AgGaS2 (R-3m) / DFT (PBEsol) / heat of formation -0.40 eV per atom; vs measured: AgGaS2 (I-42d): formation enthalpy -302.8 kJ/mol (298 K, EMF)
BaO3Sb (No. 148) / HSE06 hybrid DFT / heat of formation -2.01 eV per atom
Al5Sn (No. 65) / HSE06 hybrid DFT (remark: doubtful: it includes the strain energy of another functional's geometry) / heat of formation 0.13 eV per atom
Be2Se5SnZn2 (No. 44) / HSE06 hybrid DFT / heat of formation -0.69 eV per atom
Cl4F2Rb2Si (No. 12) / r2SCAN meta-GGA / heat of formation -2.32 eV per atom
Ba4GeS7SeSn (No. 1) / HSE06 hybrid DFT / heat of formation -1.60 eV per atom
LaPdSb (No. 216) / r2SCAN meta-GGA / heat of formation -1.26 eV per atom
Y2O2BrI (P4mm) / MACE-MPA-0+D3(BJ) (machine-learned potential) (remark: doubtful: it relaxed to a cell whose proportions differ from the given one's by over 8%) / heat of formation -3.12 eV per atom
CdFHO (No. 62) / AM05 / heat of formation -1.54 eV per atom
CuGeLa3Se7 (No. 173) / r²SCAN+D3(BJ) / heat of formation -1.65 eV per atom
LiBSiS4 (I-4) / DFT (PBEsol) / heat of formation -0.77 eV per atom
CaCu2Pt6Sr3 (No. 160) / r2SCAN meta-GGA / heat of formation -0.80 eV per atom
Sc3InGa2N6 (Pmmm) / DFT (PBEsol) / heat of formation -1.00 eV per atom
AlBGaInSb4 (No. 6) / DFT-LDA / heat of formation 0.13 eV per atom
SrNi2Si2 (I4/mmm) / DFT (PBEsol) / heat of formation -0.61 eV per atom
CuIr4Sn4Zn (No. 12) / SevenNet-l3i5 (machine-learned potential) / heat of formation -0.19 eV per atom
CuGaRh2 (No. 225) / RPA@r²SCAN / heat of formation -0.39 eV per atom
Ga3NiPt2Zr3 (No. 189) / PET-OMat-S (machine-learned potential) / heat of formation -0.87 eV per atom
GeLi2 (No. 63) / HSE06 hybrid DFT / heat of formation -0.31 eV per atom
SiTeS (Ima2) / r²SCAN+D4 / heat of formation -0.40 eV per atom
NbSi4Ti (No. 22) / r²SCAN+SOC / heat of formation -0.53 eV per atom
MgAgGaTe3 (Cm) / DFT-LDA / heat of formation -0.39 eV per atom
CuGaHg2Te4 (No. 82) / r²SCAN+D3(BJ)-ATM / heat of formation -0.25 eV per atom
MoRu2Ti3 (No. 123) / r2SCAN meta-GGA / heat of formation -0.58 eV per atom